{"compound": "LuPt₅P", "space_group": "P4/mmm", "method": "DFT-r2SCAN", "enthalpy of formation [eV/atom]": -0.9}
{"compound": "Cu₂MgO₄", "space_group": "C2/m", "system": "double counting: following, kelvin: 600", "method": "PBEsol+DMFT at 600 K", "magnetic-ion PDOS normalized to the total DOS at the poorer DMFT gap edge (0 when the gap is absent or determined by a wide band) [%]": 0.0}
{"compound": "Ag₂PbO₂", "space_group": "C2/c", "method": "r2SCAN+rVV10", "K_0 [GPa]": 55}
{"compound": "Tl₂TeI₆", "space_group": "P2₁/c", "method": "DFT-PBE", "crystallographic density D_x [g/cc]": 5.39, "E_compound − E_competing phases [meV atom⁻¹]": -18, "energy of cohesion [eV/atom]": 1.98}
{"compound": "Be2PF", "space_group": "R-3m", "method": "DFT-r2SCAN", "atomic volume [Å³ per atom]": 13}
{"compound": "Nb₂NTe₂", "space_group": "R3̄m", "method": "DFT-PBE", "crystallographic density D_x [g/cc]": 7.34, "E_compound − E_competing phases [meV atom⁻¹]": 161, "energy of cohesion [eV/atom]": 5.39, "DOS at E_F [per eV per atom]": 0.53}
{"compound": "HgF2", "space_group": "Fm-3m", "method": "DFT-r2SCAN", "crystallographic density D_x [g/cc]": 9.28, "E_compound − E_competing phases [meV atom⁻¹]": -220, "energy of cohesion [eV/atom]": 2.35, "measured": "cohesive energy = 2.25 eV per atom (heats of formation)"}
{"compound": "CsAgCl₃", "space_group": "I4/mmm", "method": "DFT-r2SCAN", "magnetic moment per atom [Bohr magnetons per atom]": 0.0}
{"compound": "PbBeSiO4", "space_group": "Cc", "method": "DFT-PBE", "atomic volume [Å³ per atom]": 13}
{"compound": "K4ZnFe2GeS8", "space_group": "P2", "method": "DFT-r2SCAN", "calculated band gap E_g [eV]": 1.4}
{"compound": "V₂O₃F", "space_group": "Amm2", "method": "r2SCANh", "magnetic moment per atom [Bohr magnetons per atom]": 0.5}
{"compound": "Cs3VO(CO3)(O2)2", "space_group": "Cm", "method": "r2SCAN+rVV10", "crystallographic density D_x [g/cc]": 4.11, "E_compound − E_competing phases [meV atom⁻¹]": 45, "energy of cohesion [eV/atom]": 4.76}
{"compound": "LiFeS₂", "space_group": "P1", "method": "DFT-r2SCAN", "remark": "the magnetic order is undecided", "maximum on-site magnetic moment [Bohr magnetons]": 3.54, "μ_0M [T]": 0.15, "energy of the lowest non-ferromagnetic order relative to the ferromagnetic state [meV per magnetic atom]": -395}
{"compound": "Mo₂ReAlSi₅", "space_group": "I4mm", "method": "DFT-r2SCAN", "crystallographic density D_x [g/cc]": 7.51, "E_compound − E_competing phases [meV atom⁻¹]": 7, "energy of cohesion [eV/atom]": 5.56, "DOS at E_F [per eV per atom]": 0.06}
{"compound": "LiSrNiF₆", "space_group": "Pmmm", "method": "r2SCAN+U", "calculated band gap E_g [eV]": 1.3}
{"compound": "Tl2BaF4", "space_group": "I4/mmm", "method": "DFT-PBE", "crystallographic density D_x [g/cc]": 6.01, "E_compound − E_competing phases [meV atom⁻¹]": 0, "energy of cohesion [eV/atom]": 4.16}